Calculated properties

crystal & symmetry & system & functional & remark & result \\
\hline
Mg3CdTe4 & P-43m & Re on Mg's site, an ordered alloy & r2SCAN+rVV10 with HSE06 band edges & such peaks were too low in GaN & peak photon energy emitted if electron capture by the +2 charge state is radiative 1.94 eV \\
amorphous In-Ga oxide (In:Ga = 1:5) & - & O atom (bonded to 3 Ga at 1.84 to 1.88 Å) (the higher in coupling of 2 such), defect-free, quenched sample 6 & LAK on r2SCAN geometries & such values missed their lab check; a learned potential made the glass & ¹⁷O NMR quadrupolar coupling parameter C_Q 5.83 MHz \\
InGaZnO4 & P2/m & Mn on Ga's site, Ga and Zn ordered in rows, charge -1, spin 5/2, about Cs symmetry, nucleus: Zn with 4 O at 1.93 to 2.01 Å, 3.33 Å from the atom with the most spin, mean of 2 alike & r2SCAN on HSE06 geometries & - & N↑ − N↓ in the atom's Voronoi cell 0.005 electrons \\
α-quartz germanium oxide & P3_121, No. 152 & vanadium diffusing interstitially, path: the lowest for long-range travel along one line, charge +2 & DFT-r2SCAN & a rival form or path lies close; the supercell may bias an open shell's anisotropy; not checked against measurements & migration energy E_m at ΔV/V_0 = -1.5% (hydrostatic) 0.349 eV; migration energy E_m at ΔV/V_0 = +1.5% (hydrostatic) 0.367 eV; migration energy at -2% biaxial strain in the (001) plane 0.331 eV; migration energy at +2% biaxial strain in the (001) plane 0.362 eV; lowest migration barrier over all orientations with uniaxial stress along [100] giving -1% strain 0.354 eV; lowest migration barrier over all orientations with uniaxial stress along [100] giving +1% strain 0.345 eV \\
bare monoclinic ZrO2(-111) & - & C atom (bonded to 3 H and N; one of 6 alike) of intact adsorbed ZrCp(NMe2)3, coverage 0.75 per nm² & HSE06 ΔSCF on r2SCAN+rVV10 geometries & not checked against measurements & C 1s binding energy shift with respect to C bound to 3 H and one N in gas-phase CpZr(NMe2)3 -0.16 eV \\
amorphous Si3N4 bearing fluorine and NH in a rearranged geometry & - & one impact of a neutral 5 eV H atom, incident along the normal, aimed at a point 0.1 Å from the highest Si atom, on a line that passes 0.69 Å from F 0.6 Å above the top and 0.10 Å from Si 0.8 Å below the top, slab at 0 K, depths below the host's highest atom, negative above it & r2SCAN molecular dynamics & the total energy wasn't well conserved; one trajectory, not a mean; a learned potential made the glass & slab KE at t = 54.1 fs 0.45 eV; slab KE at t = 94.8 fs 0.67 eV \\
m-hafnium dioxide & - & Al substituting for Hf paired with Ti substituting for Hf (Al_{Hf}–Ti_{Hf}), charge -1 & DFT-r2SCAN & - & average Bader charge of 2 O atoms 1.2 Å from the defect center -1.31 e; Q_O (Bader, single atom at r = 2.3 Å from the defect centre) -1.23 e; Q_O (Bader, single atom at r = 2.5 Å from the defect centre) -1.41 e; Q_O (Bader, single atom at r = 2.6 Å from the defect centre) -1.39 e; Q_O (Bader, single atom at r = 2.7 Å from the defect centre) -1.33 e; Bader charge of one O atom 3.0 Å from the defect center (lower value of the 2 types at that distance) -1.44 e \\
zinc blende AlN with Be on 4.17% of the cation sites and Si on 4.17% of the cation sites & - & stress-free, one quasi-random Al44Be2Si2N48 cell & r2SCAN+rVV10 & not checked against measurements & ΔE relative to wurtzite 51.7 meV per formula unit \\
AlH(CH3) on Al/Ni-terminated NiAl(110) with preadsorbed acac (2.4 nm⁻²) & - & 1.64 nm² cell, acac: acetylacetonate & r2SCAN+rVV10//rev-vdW-DF2 & the same calculation in rev-vdW-DF2 missed its lab check on clean surfaces & formation energy referenced to solid aluminum and CH4 gas -1.09 eV \\
gaseous Mo(NtBu)2(NMe2)2 & - & name: bis(tert-butylimido)bis(dimethylamido)molybdenum & G0W0@ωB97X-D3(BJ)//ωB97X-D3(BJ) & not checked against measurements & binding energy of occupied level 1, counted from the highest, with levels of like energy grouped 7.2 eV; binding energy of occupied level 2, counted from the highest, with levels of like energy grouped 8.2 eV; binding energy of occupied level 3, counted from the highest, with levels of like energy grouped 8.5 eV; binding energy of occupied level 4, counted from the highest, with levels of like energy grouped 9.7 eV; binding energy of occupied level 5, counted from the highest, with levels of like energy grouped 10.0 eV; binding energy of occupied level 6, counted from the highest, with levels of like energy grouped 11.4 eV \\
anatase cell of 12 TiO2 units with 2 Mg and 4 Sb occupying Ti positions & - & lowest arrangement found, stress-free, space group P-1, the ideal anatase cell's axes a ≤ b, single domain at 0 K and fixed strain & r2SCAN+rVV10 with PBEsol's Born charges and ε∞ & this method missed its lab check & ΔD/(ε_0 ΔE) along b between E = ±1 MV/cm 30.8; induced polarization ΔP along b at E = 1 MV/cm 2.63 μC cm⁻²; stored energy density U under an electric field of 1 MV/cm along b 1.31 J/cm³ \\
rhodium monosilicide & Pnma, No. 62 & Al at an interstitial site (Al_{i}) & RPBE on r2SCAN geometries & not checked against measurements; it pushes an atom of Si off its site & heat of solution of Al from bulk aluminum 1.81 eV \\
α-aluminium oxide & - & Cl substituting for O paired with Mg substituting for Al (Cl_{O}–Mg_{Al}), charge +1, spin 1/2, about C1 symmetry, nucleus: Al with 5 O at 1.77 to 2.02 Å and 1 Cl at 2.26 Å, 2.02 Å from the atom with the most spin & r2SCAN on HSE06 geometries & this charge is never the stable one; the sign means little, as η is near 1 & ²⁷Al C_Q -5.38 MHz \\
TaN & P-62m & (11-20) surface, ε-phase structure, 15.6 Å slab, relaxed in the 1×1 cell, cut between atomic planes 1.58 Å apart, with N outermost on one side and Ta on the other, on the side cut with N outermost, for the N atom 2.25 Å below the outermost atom & DFT-r2SCAN & may depend on the slab's thickness; r2SCAN probably overstates the clean faces' magnetism; the clean faces are a reconstruction, which may need heat to form & outward displacement from the ideal bulk position -0.04 angstrom; in-plane displacement from the bulk position 0.02 angstrom; partial charge from Bader analysis -1.64 e; shortest N-Ta interatomic distance 2.005 angstrom \\
shorted metal-insulator-metal capacitor with NiAl(110) electrodes and a wurtzite ZnO(0001) dielectric & - & 8 cation planes thick, CsCl-type NiAl strained to fit the film, abrupt single-domain model & r2SCAN+rVV10 & not checked against measurements; carriers spilled into the film in r2SCAN+rVV10, so barriers and fields reflect a pinned band edge, not the interface & through-thickness electric field in the film (positive along P, negative against it) 6.0 MV/cm \\
O vacancy next to 2 substitutional N on 2 neighboring O sites, near the interface of amorphous HfO2 on amorphous In2O3 & - & 0.6 Å into the amorphous In2O3 from interface 1 & DFT-r2SCAN & one site in one model; a lower state of another sort isn't counted; a lower structure may be missing; includes a wider rearrangement of the stack; an unsure charge correction; not checked against measurements & ΔE of passivation exchanging atoms with molecular N2 and O2 (negative means exothermic), E_F = midgap of amorphous In2O3 4.76 eV \\
polar orthorhombic (Pca21) Hf0.5Zr0.5O2 with Sr on 6.25% of the cation sites and Nb on 12.5% of the cation sites & - & stress-free, one quasi-random Hf13Zr13Nb4Sr2O64 cell, lowest unconstrained path found for polarization reversal in 32 formula units & HSE06 on r2SCAN+rVV10 geometries & - & theoretical bandgap (at the transition state) 4.59 eV \\
Ti-site Li in amorphous Ti47N33O20 & - & mean over sites & DFT-r2SCAN & a learned potential made the glass & Bader charge of Li 0.88 e; Bader region volume of the Li atom 2.9 Å3; magnetic moment of Li 0 μB; NN distance around Li 1.98 angstrom \\
diamond cubic Si & Fd-3m & Au on Si's site next to interstitial Fe, charge -1, spin 2, about Cs symmetry, nucleus: Si with 3 Si at 2.33 to 2.34 Å, 1 Au at 2.41 Å and 1 Fe at 2.88 Å, 2.88 Å from the atom with the most spin & DFT-HSE06 & the ground state is unsure; the isotropic part lacks core polarization & isotropic hyperfine constant a(²⁹Si) -11.4 MHz; anisotropic ²⁹Si hyperfine constant b (A∥ = a + 2b) -0.68 MHz \\
α-cristobalite SiO2(101) surface with 4.9 single silanol groups per nm² & - & gain peak (mostly the O-H stretch of weakly hydrogen-bonded OH bonded to Si; the 2nd highest in wavenumber of 3 such) in the infrared difference spectrum (after less before, reacting groups only, field normal to the surface, 20 cm-1 line width) of the step O-H* + HfCp2Cl2 → O-Hf(C5H5)2Cl* + HCl, 1.6 nm² cell & r2SCAN+rVV10 & such values missed their lab check in r2SCAN+rVV10; the product may have lower forms & harmonic frequency 3738 cm⁻¹ \\
the reaction HCOOH* → HCOO* + H* on Mo(321) precovered with 1.2 PhEt per nm² & - & 1.67 nm² cell, PhEt: ethylbenzene & RPBE//rev-vdW-DF2 & the clean surface's cell may differ in width & change in transition-state energy from the clean surface, with both energies relative to the gas -0.34 eV \\
Si0.5Ge0.5(100) with every Si–Ge dimer saturated by OH (on Si) and H (on Ge), adjacent dimers in a row oppositely oriented & - & W atom (in F5W; bonded to 5 F, and to O of the surface) of the adsorbed product of the step O-H* + WF6 → O-WF5* + HF, coverage 0.82 per nm² & HSE06 ΔSCF on r2SCAN+rVV10 geometries & its lab check passed, but had no case like this; one random arrangement of the alloy; its calibration, in a metal, may not carry over; the product may have lower forms; less sure, as electrons probably drifted into a level that the hole pulls down; functionals disagree widely; less sure for a transition metal in a compound & BE(W 4f7/2) relative to E_vac of the surface prior to adsorption (single-line experimental calibration) 40.88 eV \\
cubic boron nitride & - & B antisite on the N site (B_{N}), charge +4, C3v symmetry & RPBE at r2SCAN's lattice & - & interatomic distance d_B–N from the defect B, averaged over 3 adjacent N atoms 1.589 angstrom \\
In-Ga-Zn oxide (amorphous, 10:1:1 metal atomic ratio) & - & O atom (bonded to 4 In; 2.81 Å from the defect) at an O vacancy (charge +2; the missing O was bonded to 2 In and 1 Ga; nearest metals Ga at 2.1 Å, In at 2.4 Å, In at 2.4 Å, Zn at 2.9 Å and In at 3.5 Å) & DFT-r2SCAN & not checked against measurements; a learned potential made the glass; without the cell's charged background, about 0.2 eV higher per unit of positive charge; with the core hole its sign may differ & ΔE_B(O 1s, initial state) with respect to the pristine-film O average -0.22 eV; initial-state contribution to the O 1s binding energy shift, referenced to the same atom with no defect present 0.13 eV \\
single layer of WS2 & - & one impact of a neutral 5 eV Cl atom, incident along the normal, aimed at a point 0.1 Å from the highest W atom, on a line that passes 1.77 Å from S at the top and 1.80 Å from S at the top, slab at 0 K, depths below the host's highest atom, negative above it & r2SCAN molecular dynamics & one trajectory, not a mean & projectile depth d(t = 95.7 fs) -2.05 angstrom; projectile depth d(t = 113.1 fs) -2.63 angstrom; projectile depth d(t = 130.5 fs) -3.21 angstrom; projectile depth d(t = 148.6 fs) -3.78 angstrom \\
(0001)-oriented GaN with −1.5% in-plane lattice strain and an otherwise H-covered surface & - & reaction NH3(g) + CH3* → NH2* + CH4(g) (exchange with a surface group; the molecule's H atom bonds to the surface group's C atom, and the rest of the molecule stays on the surface) at a surface Ga atom, H on three top atoms in four, a neighbouring Ga bears H, 1.02 nm² cell & ωB97M-V//r2SCAN+rVV10 & not checked against measurements & precursor-state adsorption energy before reaction (negative = bound) -1.99 eV; energy of the separated products relative to the separated reactants -0.76 eV; E(adsorbed products) − E(separated reactants), before desorption -0.66 eV \\
O interstitial near where Al2O3 meets the (0001) face of GaN & - & 0.0 Å into the GaN from interface 2, the N face, (000-1), of GaN against Al2O3, bonded to 3 Ga at charge +2, bonded to 3 Al at charge -2 & DFT-HSE06 & one site in one model; not converged with the cell's size; its depth differs with its charge; this method missed its lab check & effective Hubbard correlation energy U of the defect at charge -1 -1.51 eV \\
ordered Hf0.5Zr0.5O2 & Pc, No. 7 & W substituting for Hf paired with the O vacancy (W_{Hf}–V_{O}), polar orthorhombic phase, Hf and Zr in alternate (001) planes, charge 0, spin 1, on the O site with 2 Hf and 2 Zr at a mean 2.19 Å, about C1 symmetry, nucleus: W with 6 O at 2.07 to 2.17 Å, part of the defect and with the most spin & PBEsol on HSE06 geometries & - & N↑ − N↓ in the atom's Voronoi cell 1.413 electrons \\
In-Ga-Zn oxide (amorphous, 1:1:4 metal atomic ratio) & - & Zn atom (bonded to 4 O; 3.47 Å from the defect) (the lower in shift of 2 such) at an O vacancy (charge 0; the missing O was bonded to 2 Ga and 2 Zn; nearest metals Ga at 1.5 Å, Ga at 1.6 Å, Zn at 2.5 Å, Zn at 2.8 Å and Zn at 3.3 Å) & DFT-r2SCAN & not checked against measurements; a learned potential made the glass; includes a lasting rearrangement of the glass; with the core hole its sign may differ & ΔE_B(Zn 1s, initial state) with respect to the pristine-film Zn average -0.19 eV; initial-state contribution to the Zn 1s binding energy shift, referenced to the same atom with no defect present -0.09 eV \\
Ta at the coincidence-site interface formed by Ru(0001) and WC-structure TaN(0001) with N termination & - & one solute atom per 1.01 nm², matched at 16:13 surface cells, rotated by 13.9°, TaN strained by 2.2% and 2.2% & RPBE & the same calculation in r2SCAN missed its lab check; an idealized interface, with no sites tried inside the TaN; the fracture surfaces are metastable & Rice-Wang change in work of separation per solute atom, solute on the TaN fracture surface (negative if embrittling) 0.56 eV \\
dissociation of adsorbed SiH3Cl into adsorbed SiH3 and Cl on the I-covered, Si-terminated TaSi2(10-12) surface (6.5 I nm⁻²) & - & 1.53 nm² cell & RPBE//rev-vdW-DF2 & the surface itself rearranges; an adsorbed state may be short-lived; the barrier may be far too high, as the path may not begin at the reactant's lowest pose; the search may have missed a lower arrangement of the layer; the reactant is unbound in this method, so this means little & forward activation barrier from the adsorbed reactant 2.79 eV \\
cubic indium sesquioxide & - & P substituting for O (P_{O}), charge +2, spin 1/2, about C1 symmetry, nucleus: In with 4 O at 2.07 to 2.17 Å and 1 P at 2.36 Å, 2.36 Å from the atom with the most spin & r2SCAN on HSE06 geometries & this charge is never the stable one & indium-115 quadrupole coupling constant eQV_zz/h -170 MHz; N↑ − N↓ in the atom's Voronoi cell 0.005 electrons \\